Q: What does HSE06 give for 4Hb-TaS2 (P63/mmc)?
A: The calculated band gap is 0.00 eV.

Task: estimate the r²SCAN result for FeRhPt (No. 63).
Answer: Fe–Pt nearest-neighbor distance 2.63 Å and Fe–Rh nearest-neighbor distance 2.65 Å